Computed values

- Hg$_{2}$ZnCd$_{7}$S$_{4}$Se$_{6}$ [No. 8]: PET-OMAD-S (machine-learned potential) aggregate shear-wave velocity V$_{S}$ 1.655 km s⁻¹, Debye characteristic temperature from elastic data 186.8 K
- (110)-oriented PdNi$_{4}$ surface [No. 139], 9.0 Å thin film: HSE (remark: doubtful: the cells may be in different spin or electronic states, so their differences needn't come from the stated change) net magnetic moment μ 0.80 Bohr magnetons per atom
- BaSr$_{2}$Al$_{2}$SnO$_{9}$ [No. 164]: LAK density of states N(E) averaged over approximately E$_{F}$ ± 0.4 eV 0.638 states/eV per atom
- (001)-oriented Ti$_{5}$Co$_{6}$Cu surface [No. 71], 12.1 Å thin film: r²SCAN E$_{surf}$ 2.32 J m-2
- UCuSb$_{2}$ [No. 129]: HSE net magnetic moment μ 0.60 Bohr magnetons per atom
- AuCoS$_{2}$ [No. 194]: r²SCAN mean atomic volume 16.8 Å³/atom
- CdPdPt$_{2}$O$_{6}$ [No. 65], Hg substitutional on Cd, on 1 of 4 sublattice sites: r²SCAN lattice parameter a 7.233 Å, b 10.26 Å, cell length c 3.162 Å, ⟨d$_{NN}$⟩ (dopant site, 8-fold coordination) 2.446 Å, volume change per atom 0.455 %
- Mn4FePtNi4 [P4/m]: PBEsol+SOC net magnetic moment μ 2.04 Bohr magnetons per atom